Simulation summary

Q: What does SevenNet-0 (machine-learned potential) give for 21R-SiC in R3m, no. 160?
A: The energy relative to the P63mc (form 1) structure is 0.24 meV/atom.